free-standing (110) slab of monoclinic (P21/c) Hf<sub>0.5</sub>Zr<sub>0.5</sub>O<sub>2</sub> with 5 cation layers, alternating Hf and Zr planes, bare surfaces
functional: r²SCAN+rVV10
remark: not checked against measurements
mean bond length of O bound to 2 cations (at the face with the lower vacuum level): 1.99 Å
mean Bader charge of O bound to 2 cations (at the face with the lower vacuum level): -1.24 e
mean bond length of O bound to 3 cations (at the face with the lower vacuum level): 2.11 Å
mean Bader charge of O bound to 3 cations (at the face with the lower vacuum level): -1.31 e